Compound; System; Method; Remark; Result
a-Si3N4 surface bearing 4.3 NH2 groups and 4.3 NH groups per nm²; "reaction [C5HF6O2]* + HfCl4 → Cl* + [C5HF6O2]HfCl3 at a full inhibitor layer of hexafluoroacetylacetone (enol) (bound by Hhfac + NH2* → C5HO2F6* + NH3; 1.7 per nm²), surface cell area 1.16 nm², p = 10 Pa"; transition-state theory on r2SCAN+rVV10; "not checked against measurements; its edge-sharing tetrahedra may be unusually reactive; one patch of a glass that a learned potential made; the slab has a lower form; with estimated vibrations"; "log10 of the prefactor of the reaction from the adsorbed state in s⁻¹ (250 °C) 14.1; log10 of the rate constant of the reaction from the adsorbed state in s⁻¹ (250 °C) -4.0"
atomic P adlayer on Co/Si-terminated CoSi2(110); 1.21 nm² of surface per periodic cell; rev-vdW-DF2; "at best metastable in rev-vdW-DF2; lies above a mixture of thinner and denser layers in rev-vdW-DF2"; "work function (15.7 per nm²) 4.68 eV; mean Bader charge per adsorbate (15.7 per nm²) -0.23 e"
anatase TiO2; Cu at the Ti position (CuTi), charge 0, spin 3/2, about C2v symmetry, nucleus: Cu with 6 O at 1.96 to 2.02 Å, part of the defect and with the most spin; DD-PBE0 on HSE06 geometries; "not checked against measurements; a lower, rearranged state exists"; quadrupole coupling eQVzz/h of ⁶³Cu -8.31 MHz
indium-doped wurtzite AlN (33.3% of cation sites); Al32In16N48 SQS (one configuration), (0001) film strained biaxially by -2%, homogeneous +P to -P or reverse switching through the layered hexagonal structure; r2SCAN+rVV10; not checked against measurements; "switching barrier 654.6 meV per formula unit; energy of the reversed state relative to the start, with the dopants left in place -0.2 meV per formula unit; spontaneous polarization (half the charge switched along c) 135.1 μC/cm²"
α-quartz SiO2; C in an interstitial position (C(i)), charge -2, atom: C with 1 O at 1.45 Å and 2 Si at 1.75 Å, part of the defect; HSE06 ΔSCF on r2SCAN geometries; such values missed their lab check; core-level C 1s binding-energy shift (relative to C on Si's site at charge 0) -11.72 eV
bare Ru(0001) versus β-Si3N4(0001) with 6.0 OH and 6.0 NH per nm²; "initial uptake of bis(ethylcyclopentadienyl)ruthenium after the inhibitor acetylacetone (enol) (100 Pa; a layer with a one-molecule gap in each cell wherever it stays), precursor at 10 Pa"; transition-state theory on optB88-vdW//r2SCAN+rVV10 (no better than guessing on published processes); "r2SCAN+rVV10 missed its lab check on sticking probabilities; first steps on ideal surfaces, not a film's selectivity; the slab has a lower form; this approach missed its lab check on selectivity; uptake on Ru(0001) may be too high"; "log10 of the uptake rate on Ru(0001) over that on hydroxylated Si3N4 (150 °C) 19.0; log10 of the uptake rate on Ru(0001) over that on hydroxylated Si3N4 (250 °C) 14.5; log10 of the uptake rate on Ru(0001) over that on hydroxylated Si3N4 (350 °C) 11.2"
bond scission in a free BH(NH3) molecule to form BH and NH3; -; CCSD(T)//ωB97X-D3(BJ); "not checked against measurements; a ground state's spin is unsure; spin-contaminated"; bond dissociation energy at 0 K 0.52 eV
(-201)-oriented freestanding β-Ga2O3 (C2/m) film 6 cation layers thick; indexed on a 12.2 × 3.0 × 5.8 Å cell, 2×1 cell, with 1 × (O replaced by 2 F) on each face per 45 Å² cell; one-shot HSE06 on r2SCAN+rVV10 orbitals and geometries; "not checked against measurements; the k-mesh can miss a band edge"; "ionisation energy (mean of both faces) 10.17 eV; electron affinity (mean of both faces) 5.99 eV; theoretical band gap (counting any surface states) 4.17 eV"
single Co adatom on the Mo(110) surface alloy with 25 at.% Sn in the outermost layer; -; GGA-PBEsol; "the same calculation in r2SCAN+rVV10 missed its lab check on metal adatoms; the added element's arrangement is assumed"; adsorption energy from the free atom (negative if bound) -4.695 eV
Ca/V co-doped rocksalt AlN with 4.17% Ca and 2.08% V on the cation sites; fully relaxed Al45Ca2VN48 supercell, one special quasi-random structure; r²SCAN; not checked against measurements; lattice constant a 4.083 Å
amorphous InGaZnO4 of low density (5.53 g/cm³); "In atom (neighbours O at 2.08, 2.15, 2.17, 2.22, 2.31 and 2.32 Å; nearest metal Zn at 3.23 Å; 2.85 Å from the defect) at interstitial H (charge +1; as a hydroxyl; nearest metals Zn at 2.6 Å, In at 2.7 Å, In at 2.8 Å, Ga at 3.2 Å and Ga at 3.2 Å)"; LAK ΔSCF on r2SCAN geometries; "not checked against measurements; a learned potential made the glass; includes a lasting rearrangement of the glass; without the cell's charged background, about 0.2 eV higher per unit of positive charge"; core-level In 3d binding-energy shift (relative to its element's mean in the defect-free film) 0.09 eV
the Rh adatom on Si-terminated MnP-type RhSi(001); ideal cut, lowest-energy termination; RPBE; "the same calculation in r2SCAN missed its lab check on pure metals' adatoms; its lowest form is Si vacancy plus Si adatom plus Rh adatom; may depend on the cell's size; may not be converged with the cell's size; this ideal face wouldn't be stable in equilibrium"; "migration barrier (along [010]) 0.61 eV; activation energy of diffusion, formation plus migration (along [010], stoichiometric crystal at 300 °C) 0.76 eV; saddle-point energy relative to the unreconstructed defect (along [010]) 0.37 eV"
the gas-phase silylation Pt(CH3)2(cod) + SiH4 → Pt(SiH3)(CH3)(cod) + CH4; cod: 1,5-cyclooctadiene; ωB97X-D3(BJ); -; "Pt-C distance (reacting bond in the first reactant) 2.06 Å; Pt-C Mayer bond order (reacting bond in the first reactant) 0.93; Hirshfeld charge on the Pt in the first reactant 0.36 e; H-Si distance (reacting bond in the second reactant) 1.48 Å; H-Si Mayer bond order (reacting bond in the second reactant) 0.96"
bare Pt(111) surface; one impact of a neutral 14.3 eV Xe atom, incident axis tilted 45° from the surface normal, two top-layer Pt atoms 0.44 and 1.89 Å off axis, slab T = 0 K, at the time step of largest force on the projectile; r2SCAN+rVV10 on r2SCAN geometries; "not checked against measurements; one trajectory, not a mean"; potential energy (relative to the slab at rest and the projectile far away) 6.64 eV
AlH2(CH3)(ads) on Al3Sc(111) with Al/Sc termination; -; detailed balance with unit sticking on optB88-vdW//rev-vdW-DF2; "the same calculation in rev-vdW-DF2 missed its lab check on binding energies; some starts fell apart, so it may be short-lived"; "log10 of the desorption rate constant in s⁻¹ (200 °C) -3.0; log10 of the desorption rate constant in s⁻¹ (300 °C) 0.5; log10 of the desorption rate constant in s⁻¹ (400 °C) 2.8"
zinc-blende-type ZnO alloyed with Li and Ga at cation fractions of 4.17% and 4.17%, respectively; fully relaxed Zn44Li2Ga2O48 supercell, one special quasi-random structure; GGA-PBEsol; the same calculation in HSE06 missed its lab check; theoretical band gap (counting any defect levels) 0.60 eV